Simulation summary

| compound | system | theory | remark | result |
|---|---|---|---|---|
| ferroelectric orthorhombic ZrO2(100) on top of NiSi(001) | - | r²SCAN+rVV10 | this method missed its lab check | static permittivity of the film's bulk crystal along the normal 21.5; electronic permittivity of the film's bulk crystal along the normal 4.96 |
| Cu2GeTe3(121) on top of SnO2(101) | - | r²SCAN+rVV10 | this method failed a lab check: work of separation | work of separation 0.96 J/m² |
| film of BeF2(10-10) on AlF3(01-12) | - | r²SCAN+rVV10 with HSE06 band edges | - | valence offset (film less substrate) 0.08 eV; conduction offset (film less substrate) 0.40 eV |
| amorphous Hf0.5Nb0.5O1.37N0.59/GaN heterojunction | - | r²SCAN with hybrid band edges | a learned potential made the glass; this method failed a lab check: barrier for electrons | electron barrier 0.369 eV |
| Sc in place of Ni at the interface of NiSi(010) on Si(001) | 0.84×10¹⁴ per cm² | DFT-r2SCAN | another sort of site lies lower; an idealized interface; this method failed its lab check | segregation energy (from the interior of NiSi) -1.55 eV; shift of the electron barrier (doped less clean) -0.05 eV |
| monolayer WS2 on NbC(100) | - | r²SCAN+rVV10 | - | unrelaxed work of separation 0.633 J/m²; spacing 3.019 Å; work function of the contact 3.686 eV; change of vacuum level on adding the sheet 0.384 eV |
| amorphous Al0.7Ti0.3O1.65/monolayer WS2 heterojunction | - | DFT-r2SCAN | a learned potential made the glass; this method failed its lab check | insulator density 3.057 g/cm³; insulator's optical permittivity 3.242 |
| ZnF2(110) (rutile structure)/Cr(110) interface | - | r²SCAN+rVV10 with HSE06 band edges | - | electron barrier 1.41 eV |
| AlGaAs2(001) contacted by LaSi | - | DFT-r2SCAN | - | interface energy -0.46 J/m² |
| CdTe(110) on top of KNbO3(010) | - | r²SCAN+rVV10 | - | work of separation 0.41 J/m²; shortest distance across 2.20 Å; interface dipole 0.37 eV |
| Cd0.125Mg0.875Se/InAs interface (substrate: InAs(110)) | - | HSE06 + SOC | - | hole barrier from the first layer into the second -1.558 eV; calculated first layer's gap 2.921 eV; calculated second layer's gap 0.300 eV |
| HfRu(111) on top of MgB7(001) | - | r²SCAN+rVV10 | this method failed a lab check: work of separation | work of separation 4.07 J/m² |